DFT results

Compound & Case & Method & Remark & Fermi level, counted upwards from the conduction band minimum, at which the ion takes two electrons and parts into a neutral O vacancy and a distant ion (charge +1) [eV] \\
\hline
one Cl atom replacing one O atom in amorphous In-Ga-Zn oxide (In:Ga:Zn atomic ratio 1:4:1) & oxygen position formerly bound to two zinc atoms at 1.96 and 1.98 Å, gallium at 2.02 Å and indium at 2.17 Å & r2SCAN & a learned potential made the glass; not checked against measurements; one site in one model & 0.57 \\